First-principles data

PtCu₂Al₄ (C2/m) was studied in DFT-r2SCAN, where its density of states within about 0.2 eV of the Fermi level equals 0.338 states/eV per atom. Hf₃V₂C₃N₂ (I4/mmm) was studied in DFT-r2SCAN, where its density of states within about 0.2 eV of the Fermi level equals 0.468 states/eV per atom, its shear modulus (Hill average) equals 181.4 GPa, its Young's modulus (Hill average) equals 441.6 GPa, its elastic constant C11 equals 536.1 GPa, its elastic constant C12 equals 172.5 GPa and its elastic constant C13 equals 116.0 GPa. Within DFT-HSE06, CaMg2Ag4 (I4/mmm) (remark: doubtful) is found to have a density of states within about 0.2 eV of the Fermi level of 0.226 states/eV per atom. Zr₂V₂C₃N (R3̄m) was studied in optB88-vdW, where its density of states within about 0.2 eV of the Fermi level equals 0.390 states/eV per atom. Ir2NiCu2Al5 (Cm) (-1.5% biaxial strain in the (010) plane) was studied in DFT-r2SCAN, where its density of states within about 0.2 eV of the Fermi level equals 0.369 states/eV per atom, its energy relative to the unstrained cell equals 6.108 meV/atom and its mean in-plane stress, positive in tension equals -4.776 GPa. Fe₄CoPdNi₂ (I4/mmm) was studied in DFT-PBEsol, where its density of states within about 0.2 eV of the Fermi level equals 0.845 states/eV per atom, its spin polarisation near the Fermi level equals -57.17 % and its largest spin moment on one atom equals 2.619 μB. Cu₃Bi (P6₃/mmc) (cell parameters taken from Cu₃Sn) was studied in SG4, where its density of states within about 0.2 eV of the Fermi level equals 0.267 states/eV per atom. Mn₂AlGa (P4/mmm) was studied in DFT-PBEsol, where its density of states within about 0.2 eV of the Fermi level equals 0.527 states/eV per atom, its mean Fermi velocity equals 4.436 10⁵ m/s, its spin polarisation near the Fermi level equals -32.47 %, its largest spin moment on one atom equals 2.339 μB, its magnetocrystalline anisotropy (positive for an easy axis) equals 0.153 meV/atom and its magnetocrystalline anisotropy per volume (positive for an easy axis) equals 1.927 MJ/m³. Within DFT-r2SCAN, VMnCoCu (Pmmm) (remark: doubtful) is found to have a density of states within about 0.2 eV of the Fermi level of 0.477 states/eV per atom, a mean Fermi velocity of 3.455 10⁵ m/s, a spin polarisation near the Fermi level of -66.40 %, a shear modulus (Hill average) of 76.57 GPa, a Young's modulus (Hill average) of 191.7 GPa and a largest spin moment on one atom of 3.096 μB. Within r2SCAN+D3(BJ), Nb₅Te₂ (I4/mmm) (+2% (001) biaxial strain, out-of-plane dimension fixed) is found to have a density of states within about 0.2 eV of the Fermi level of 0.811 states/eV per atom and a mean in-plane stress, positive in tension of 5.379 GPa. Within DFT-PBEsol, FeCo₂PtN (P4/mmm) (at 9 gigapascals) is found to have a density of states within about 0.2 eV of the Fermi level of 0.856 states/eV per atom, a spin polarisation near the Fermi level of -52.22 %, a largest spin moment on one atom of 2.513 μB, a magnetocrystalline anisotropy (positive for an easy axis) of -0.030 meV/atom, a magnetocrystalline anisotropy per volume (positive for an easy axis) of -0.465 MJ/m³ and an orbital moment of the most magnetic element of 0.033 μB. Within HSE12s, Nb₈Cr (I4/mmm) is found to have a density of states within about 0.2 eV of the Fermi level of 1.135 states/eV per atom.